Simulation summary

the gas-phase dissociation IrF3(OH)⁻ → IrF2(OH)⁻ + F was studied in ωB97M-V//ωB97X-D3(BJ) (remark: not checked against measurements), where its 0 K dissociation energy equals 4.95 eV. Interstitial B in zinc-blende SiGe (space group F-43m) (an ordered alloy, charge -1, Cs symmetry, local vibrational mode: the 3rd highest of 5 found about its light atoms) was studied in r2SCAN (remark: the defect has a further local mode, which wasn't calculated; may depend on the cell's size and k-points), where its harmonic vibrational frequency shift on substituting ¹⁰B for the defect's ¹¹B equals 20.7 cm-1 and its harmonic frequency shift on substituting ³⁰Si for ²⁸Si at a neighboring site 2.06 Å from the defect B atom equals -1.9 cm-1. a 3-atom Ni cluster on bare θ-TaN(0001), ending in Ta (lowest flat-lying form) was studied in PBEsol, where its shortest Ni-Ni internuclear distance in the cluster equals 2.68 Å, its nearest-neighbor distance to a surface Ta atom equals 2.44 Å, its cluster net charge from Bader analysis equals -1.53 e, its cluster net spin magnetic moment from Hirshfeld analysis equals 0.0 μ_B and its adhesion energy of the cluster to the support, without cluster relaxation energy (positive = attractive) equals 12.68 eV. Nickel incorporated on the molybdenum sublattice in 3R-MoS2 (space group R3m) (Δμi = 0 for all elements, relative to the elemental phases) was studied in HSE06 (remark: a hybrid suits this metal reservoir poorly; not checked against measurements), where its defect formation enthalpy with the Fermi energy at midgap equals 4.52 eV, its favored charge state for the Fermi level at the gap center equals -1 e, its defect formation energy at the valence band maximum (q = 0) equals 4.87 eV, its defect formation energy at the valence band maximum (q = -1) equals 5.19 eV and its defect formation energy at the valence band maximum (q = -2) equals 6.22 eV.